Formula & Symmetry & Case & Method & Remark & Result \\
\hline
gas-phase dissociative electron attachment e⁻ + SnMe(OH)3 → SnMe(OH)2 + OH⁻ & - & - & B2GP-PLYP-D3(BJ)//ωB97X-D3(BJ) & not checked against measurements & reaction threshold energy from thermochemistry at 0 K 2.16 eV \\
the gas-phase reaction Al(C2H5)2(dmap) → Al(CH3N(CH3)CHCH(CH3)O)(C2H5) + C2H6 & - & dmap: 1-dimethylamino-2-propoxide & transition-state theory on ωB97M-V//PBE0-D3(BJ) with Lindemann falloff & this method missed its lab check on main-group rates & log10 of the rate constant in s⁻¹ at 300 °C in 100 Pa of N2 -9.9 \\
amorphous ternary oxide containing indium and zinc in a mole ratio of 1 to 1 & - & O atom (bonded to 4 In; 2.57 Å from the defect) at an O vacancy holding two H (charge 0; as two H on metals; the missing O was bonded to 4 In; nearest metals In at 2.1 Å, In at 2.1 Å, In at 2.3 Å, In at 2.5 Å and In at 3.5 Å) & HSE06 on r²SCAN geometries & such values missed their lab check; a learned potential made the glass; includes a lasting rearrangement of the glass & oxygen-17 quadrupolar coupling C_Q 1.58 MHz \\
second intermediate in the aqueous cleavage of the Si-N bond of Si(OSiH3)2(NH2)-NHSiH3 (a cluster model of silicon oxynitride) by water (helped by H3PO4) & - & 3 further explicit waters, etchant at 1 mol/L, associative path; at this point: adduct & B3LYP-D4/C-PCM & - & Si-N bond distance (bond to the leaving group) 1.964 Å \\
MoO2F2 + SiH3N(CH3)2 → MoO2(N(CH3)2)F + SiH3F metathesis in the gas phase & - & - & ωB97M-V//ωB97X-D3(BJ) & - & Eckart tunneling correction factor for the highest transition state at 100 °C 1; Eckart tunneling correction factor for the highest transition state at 200 °C 1; Eckart tunneling correction factor for the highest transition state at 300 °C 1; Eckart tunneling correction factor for the highest transition state at 400 °C 1 \\
Ir & Fm-3m & S on Ir's site & PBEsol & not checked against measurements & formation energy relative to the most stable S site 0.00 eV \\
clean NiSi(010) with adsorbed HCOOH, face indexed in Pnma with b the shortest axis & - & molecular adsorbate, areal density 0.89 nm⁻² & r²SCAN+rVV10 & the thin slab distorts; the surface is metastable, as it has a lower form & shortest adsorbate–surface O–Ni distance 2.08 Å; shortest adsorbate–surface C–Si distance 1.98 Å; shortest adsorbate–surface O–Si distance 1.69 Å; largest C-O bond length change, adsorbed minus free molecule 0.192 Å; largest C-H bond length change, adsorbed minus free molecule -0.006 Å; largest O-H bond length change, adsorbed minus free molecule -0.001 Å \\
a 5-atom Ni cluster on bare MgO(100) & - & lowest form found, unreacted with the surface & PBEsol & the same calculation in r2SCAN+rVV10 missed its lab check & energy per atom to break the cluster up completely into isolated adatoms on the surface 1.47 eV; energy to remove one atom from the cluster as an isolated adatom 2.64 eV; energy per metal atom referenced to the bulk phase of the metal 1.90 eV; cluster binding energy per atom with respect to atoms in vacuum (> 0 if bound) 3.56 eV; ΔE of fission into supported clusters of size 3 and 2 2.96 eV \\
β-gallium oxide & No. 12 & Na dopant on a Ga site (NaGa), charge -1, spin 1/2, on the Ga site with 6 O at a mean 2.00 Å, about C1 symmetry, nucleus: Ga with 6 O at 1.94 to 2.05 Å, 2.05 Å from the atom with the most spin & r²SCAN on HSE06 geometries & the isotropic part lacks core polarization; in a test radical the isotropic part was over 25% off the all-electron value & Fermi contact term for ⁶⁹Ga -44.4 MHz; axial hyperfine coupling constant b of ⁶⁹Ga (with A∥ = a + 2b) -0.56 MHz \\
CH3CH2C(O)CHCHCCHCH* on Mo(110) & - & - & rev-vdW-DF2 & this method missed its lab check & ΔE_form with CH4, H2O and H2 gases as the energy reference 4.59 eV \\
wurtzite ZnO & P63mc & vacancy of O, charge +1, spin 1/2, about C3v symmetry, nucleus: O with 4 Zn at 1.92 to 2.01 Å, 3.25 Å from the atom with the most spin, mean of 9 alike & PBEsol on HSE06 geometries & this charge is never the stable one & isotropic ¹⁷O hyperfine constant A_iso -12.4 MHz; ¹⁷O dipolar hyperfine coupling T (A∥ = a_iso + 2T) -3.50 MHz; quadrupolar coupling constant χ of oxygen-17 -0.88 MHz; Voronoi atomic spin population ρ 0.024 electrons \\
the gas-phase ion-pair formation e⁻ + iBu → iPr⁺ + CH2⁻ + e⁻ & - & parent molecule: isobutyl radical & PBE0-D3(BJ)//ωB97X-D3(BJ) & not checked against measurements & reaction threshold energy from thermochemistry at 0 K 10.84 eV \\
gaseous Si(NHtBu)2 & - & name: bis(tert-butylamido)silicon & binary-encounter-Bethe (BEB) theory on Hartree-Fock orbitals with an ωB97M-V threshold & not checked against measurements & total electron-impact ionization cross section at 10 eV 0.635 Å²; total electron-impact ionization cross section at 12 eV 1.54 Å²; total electron-impact ionization cross section at 15 eV 3.83 Å²; total electron-impact ionization cross section at 20 eV 9.97 Å²; total electron-impact ionization cross section at 30 eV 19.2 Å²; total electron-impact ionization cross section at 50 eV 27.0 Å² \\
gaseous Sn(OH)(acac) & - & name: (acetylacetonato)(hydroxo)tin & ωB97M-V//ωB97X-D3(BJ) & not checked against measurements & vertical IP 8.97 eV; adiabatic ionization potential 8.11 eV; vertical electron affinity 0.11 eV; electron affinity E(optimized neutral) − E(optimized anion) 0.54 eV; anion VDE 0.94 eV \\
bare Ru(0001) surface & - & reaction Ta(NMe2)5 → C10H29N5Ta* + H* (by C-H scission; Ta(NMe2)5 = pentakis(dimethylamido)tantalum) at a full inhibitor layer of aniline (bound by aniline → C6H6N* + ½ H2; 1.9 per nm²), less one molecule per cell,, 1.57 nm² slab cell, gas phase at 10 Pa & transition-state theory on optB88-vdW//r²SCAN+rVV10 & not checked against measurements; with estimated vibrations & Arrhenius activation energy for reaction from the adsorbed state (250 °C) 0.33 eV; log10[k(250 °C)/s⁻¹] for the adsorbed precursor state reacting 6.4; lg(k_rev/s⁻¹), T = 250 °C 6.3; base-10 logarithm of the reactive sticking coefficient, 250 °C -1.1 \\
Si0.5Ge0.5(100)-(2×1), with one H on each dimer atom & - & etch step (*Ge)GeF3 + HF(g) → *GeH + GeF4(g) (HF breaking the last Ge-Ge back bond; once the site has reacted with 2 HF), 1.22 nm² cell & transition-state theory on ωB97M-V//r²SCAN+rVV10 & r2SCAN+rVV10 missed its lab check on barriers; a lower path may exist; one random arrangement of the alloy & log10 of the gas-surface reaction rate per open site in s⁻¹ at 1 Torr and 25 °C, gas phase as the initial state -30.0; log10 of the gas-surface reaction rate per open site in s⁻¹ at 1 Torr and 250 °C, gas phase as the initial state -16.1; log10 of the gas-surface reaction rate per open site in s⁻¹ at 1 Torr and 600 °C, gas phase as the initial state -8.5; log10 of the kinetic constant in s⁻¹ for the adsorbed molecule passing over the barrier at 25 °C -26.4; log10 of the kinetic constant in s⁻¹ for the adsorbed molecule passing over the barrier at 250 °C -9.9; log10 of the kinetic constant in s⁻¹ for the adsorbed molecule passing over the barrier at 600 °C -1.1 \\
a-Al2O3 with a surface OH coverage of 7.2 per nm² & - & reaction O-H* + PH2(tBu) → O-PH2* + isobutane (PH2(tBu) = (tert-butyl)phosphine), 1.11 nm² supercell & HSE06-D3(BJ)//r²SCAN+rVV10 & not checked against measurements; one patch of a glass that a learned potential made; other bonds change too; the slab has a lower form & energy of the adsorbed products relative to the separated reactants -1.12 eV; ΔE_rxn (separated reactants → separated products) -0.66 eV; byproduct desorption energy, E_des 0.46 eV \\
gaseous SbOCl & - & name: chlorooxoantimony & binary-encounter-Bethe (BEB) theory on Hartree-Fock orbitals with an ωB97M-V threshold & not checked against measurements & total electron-impact ionization cross section at 100 eV 8.18 Å²; total electron-impact ionization cross section at 200 eV 6.43 Å²; total electron-impact ionization cross section at 500 eV 3.74 Å²; total electron-impact ionization cross section at 1000 eV 2.25 Å² \\
LaPd2In & No. 194 & geometry optimized at the r²SCAN level & LAK & - & ρ₀λ product along a (constant mean free path approximation) 11.5 ×10⁻¹⁶ Ω m²; (ρ₀λ)_c, constant mean free path 23.1 ×10⁻¹⁶ Ω m²; ρλ (constant λ, from direction-averaged σ) 13.8 ×10⁻¹⁶ Ω m² \\
pristine W(110) & - & C atom (in C10H9ClHf; bonded to H, 2 C and Hf; one of 7 alike) of reacted HfCp2Cl2 (split into C10H9ClHf (on W), H (on W) and Cl (on W)), coverage 0.88 × 10¹⁴ cm⁻² & r²SCAN on r²SCAN+rVV10 geometries & other products may be lower & ground-state Bader charge of C -0.15 e; spread of initial-state C 1s binding-energy shifts over like sites (maximum minus minimum) 0.33 eV \\
C & Fd-3m & As on C's site, charge 0, spin 1/2, about C3v symmetry, nucleus: C with 4 C at 1.54 to 1.56 Å, 2.93 Å from the atom with the most spin, mean of 3 alike & r²SCAN on HSE06 geometries & the cell is far too small for this state; in a test radical the isotropic part was over 25% off the all-electron value & ¹³C isotropic hyperfine parameter a_iso 24.2 MHz; dipolar part of the ¹³C hyperfine interaction, (A∥ − A_iso)/2 0.15 MHz \\
CoI(CO)2(g) dissociating to CoI(CO)(g) and CO(g) & - & - & CCSD(T)//ωB97X-D3(BJ) & not checked against measurements & bond dissociation energy D_0 1.03 eV \\
wurtzite AlN co-doped with Zn (12.5% of cation sites) and Mo (4.17% of cation sites) & - & zero stress, one Al40Zn6Mo2N48 SQS supercell, best unconstrained minimum-energy path found for switching 48 f.u. & r2SCAN & not checked against measurements & polarisation switching barrier 81.7 meV per formula unit \\
InGaZnO4 quenched into the amorphous state at 270 K ps⁻¹ & - & O atom (neighbours Ga at 1.86 Å (which has 5 O), Zn at 1.94 Å (4 O), In at 2.13 Å (5 O); 2.62 Å from the defect) at an O vacancy (charge 0; the missing O was bonded to 2 Ga and 1 Zn; nearest metals Zn at 1.6 Å, Ga at 1.8 Å, Ga at 1.8 Å, Zn at 3.2 Å and In at 3.4 Å), broadened by 1 eV, energy scale aligned to the experimental peak of ZnO & LAK with a full core hole on r²SCAN geometries & not checked against measurements; a learned potential made the glass & peak absorption cross section at the oxygen K edge (1st peak out of 3) 1.02 Mb; maximum cross-section σ_max of O K-edge absorption peak 2 of 3 0.55 Mb; O K-edge absorption cross section at the 3rd of 3 peaks 0.40 Mb \\